First-principles data

According to rev-vdW-DF2//r2SCAN+rVV10, tris(dimethylamino)silane adsorbed on a full inhibitor layer of (dimethylamino)trimethylsilane (bound by SiMe3(NMe2) + H* → SiC3H9* + C2H7N; 2.8 per nm²), less one molecule per cell, on a-SiO₂ with an OH site density of 4.1 sites/nm² (1.45 nm² cell) (remark: not checked against measurements; one patch of a glass that a learned potential made; the slab has a lower form) has a molecular ΔE_ads (negative for binding) of -0.63 eV.